Simulation summary

the second transition state in the aqueous cleavage of the Si-Br bond of SiH(SiH3)2-Br (a cluster model of silicon after a halogen's etch) by water (helped by HF), 3 further explicit waters, etchant at 1 mol/L, associative path; at this point: Si-Br breaks and 2 H transfers by ωB97M-V/SMD//B3LYP-D4 → Si-Br Wiberg bond order (bond to the leaving group) 0.22, intrinsic atomic orbital charge on the central Si 0.55 e, intrinsic atomic orbital charge on the leaving Br -0.69 e
transition state in the aqueous cleavage of the Si-Br bond of SiH(SiH3)2-Br (a cluster model of silicon after a halogen's etch) by HF, 3 further explicit waters, etchant at 1 mol/L, direct path with no adduct; at this point: Si-F forms, Si-Br breaks and 2 H transfers by ωB97M-V/SMD//B3LYP-D4 → Si-Br Wiberg bond order (bond to the leaving group) 0.70, intrinsic atomic orbital charge on the central Si 0.38 e, intrinsic atomic orbital charge on the leaving Br -0.43 e, Si-F Wiberg bond order (forming bond) 0.14